Simulation summary

[r²SCAN+SOC] MoRu2Al (space group P4/mmm): electronic density of states near the Fermi level (within about 0.2 eV) = 0.552 states/eV per atom, Fermi-surface average of v_F = 5.093 10⁵ m/s
[optB88-vdW] Y2RhSn (space group P21/m): electronic density of states near the Fermi level (within about 0.2 eV) = 0.509 states/eV per atom
[HSE06 hybrid DFT] Y3Pd2Ga3Ge (space group P-62m): electronic density of states near the Fermi level (within about 0.2 eV) = 0.226 states/eV per atom
[DFT (PBEsol)] Ru4GeSi3(110) (space group P4/mmm), 8.3 Å slab: electronic density of states near the Fermi level (within about 0.2 eV) = 0.438 states/eV per atom
[DFT-LDA] Sc4TiIr5(110) (space group P4/mmm), 6.5 Å slab: electronic density of states near the Fermi level (within about 0.2 eV) = 0.683 states/eV per atom
[SOGGA] HfTaTi2Se8 (space group C2/m), two-dimensional (2D) nanosheet, 1-layer: electronic density of states near the Fermi level (within about 0.2 eV) = 0.429 states/eV per atom
[r2SCAN meta-GGA] Fe5Pt(11-20) (space group R-3m), 3.9 Å slab (remark: not the ground state): electronic density of states near the Fermi level (within about 0.2 eV) = 0.795 states/eV per atom, max. atomic spin moment m_s = 3.258 μB
[r²SCAN+SOC] TlFeSe2(100) (space group C2/m), 10.3 Å slab (remark: not the ground state; doubtful): electronic density of states near the Fermi level (within about 0.2 eV) = 0.776 states/eV per atom
[HSE06 hybrid DFT] Pt3CuAl2(110) (space group P4/mmm), 8.0 Å slab: electronic density of states near the Fermi level (within about 0.2 eV) = 0.320 states/eV per atom
[HSE12s+SOC] La3AuZn2, (110)-oriented film, ~8 Å thick, outermost Au replaced by Cu: electronic density of states near the Fermi level (within about 0.2 eV) = 0.903 states/eV per atom
[r²SCAN+D3(BJ)] Mg2ScZn (space group I4/mmm): electronic density of states near the Fermi level (within about 0.2 eV) = 0.418 states/eV per atom
[DFT (PBEsol)] CrIr5, (10-10)-oriented film, film thickness ca. 12 Å, Miller–Bravais indices {11-20} in the hexagonal parent, Ni substitution at the outermost Ir positions: electronic density of states near the Fermi level (within about 0.2 eV) = 1.114 states/eV per atom, near-E_F spin polarization = -1.57 %, max. atomic spin moment m_s = 1.067 μB
[PBEsol+SOC] CeCuOTe(100) (space group P4/nmm), 8.1 Å slab: electronic density of states near the Fermi level (within about 0.2 eV) = 1.748 states/eV per atom, max. atomic spin moment m_s = 0.843 μB, max. abs. orbital moment on a single atom = 1.063 μB
[r2SCAN meta-GGA] Y3C2 (space group P-3m1): electronic density of states near the Fermi level (within about 0.2 eV) = 0.325 states/eV per atom
[r²SCAN+D3(BJ)] Hf5C4N (space group C2/m), (100) surface, 18.7 Å film: electronic density of states near the Fermi level (within about 0.2 eV) = 0.263 states/eV per atom
[HSE06 hybrid DFT] CoPt2Ni(11-20) (space group R-3m), 6.7 Å slab: electronic density of states near the Fermi level (within about 0.2 eV) = 0.274 states/eV per atom, near-E_F spin polarization = 18.34 %, max. atomic spin moment m_s = 2.439 μB
[r2SCAN meta-GGA] LaRhSiN (space group P4/nmm), (100) surface, 5.9 Å film: electronic density of states near the Fermi level (within about 0.2 eV) = 0.595 states/eV per atom
[SG4] TiIrCoAl(110) (space group P4mm), 8.5 Å slab: electronic density of states near the Fermi level (within about 0.2 eV) = 0.387 states/eV per atom
[HSE06 hybrid DFT] LaY5Al4(101) (space group P4/mmm), 10.5 Å slab (remark: doubtful): electronic density of states near the Fermi level (within about 0.2 eV) = 0.626 states/eV per atom
[HSE12s] Sc3Au2Ga4(001) (space group C2/m), 7.3 Å slab: electronic density of states near the Fermi level (within about 0.2 eV) = 0.441 states/eV per atom
[HSE06 hybrid DFT] Sc4Pd2AuIn(11-20) (space group R-3m), 7.1 Å slab: electronic density of states near the Fermi level (within about 0.2 eV) = 0.655 states/eV per atom
[HSE06 hybrid DFT] Ta4VMo, (110)-oriented film, ~9 Å thick, outermost V replaced by Nb: electronic density of states near the Fermi level (within about 0.2 eV) = 0.773 states/eV per atom
[DFT-LDA] YSc2N(11-20) (space group R-3m), 4.9 Å slab: electronic density of states near the Fermi level (within about 0.2 eV) = 1.342 states/eV per atom
[HSE06 hybrid DFT] LaPd2Au (space group Pmma): electronic density of states near the Fermi level (within about 0.2 eV) = 0.243 states/eV per atom
[SG4] Sc2Ni6Si(0001) (space group P-3m1), 5.3 Å slab: electronic density of states near the Fermi level (within about 0.2 eV) = 0.723 states/eV per atom
[HISS] Au3Sb2, (0001)-oriented film, ~8 Å thick, outermost Au replaced by Ni: electronic density of states near the Fermi level (within about 0.2 eV) = 0.567 states/eV per atom
[DFT-LDA] BaY2O2 (space group I4/mmm), (101) surface, 7.7 Å film: electronic density of states near the Fermi level (within about 0.2 eV) = 0.664 states/eV per atom
[r2SCAN meta-GGA] YScCu(110) (space group I4mm), 7.0 Å slab: electronic density of states near the Fermi level (within about 0.2 eV) = 1.429 states/eV per atom
[HISS] Ti3RhPt2 (space group P4/mmm): electronic density of states near the Fermi level (within about 0.2 eV) = 0.633 states/eV per atom
[HSE12] ScAu5 (space group C2/m): electronic density of states near the Fermi level (within about 0.2 eV) = 0.282 states/eV per atom
[HSE06 hybrid DFT] Sr2Au2Al (space group Fdd2): electronic density of states near the Fermi level (within about 0.2 eV) = 0.547 states/eV per atom
[DFT (PBEsol)] LaC8 (space group P6/mmm): electronic density of states near the Fermi level (within about 0.2 eV) = 0.191 states/eV per atom, polycrystalline shear modulus in the Voigt-Reuss-Hill approximation = 103.1 GPa, VRH Young's modulus = 260.6 GPa, C11 = 705.2 GPa, C12 = 114.0 GPa, C13 = 31.75 GPa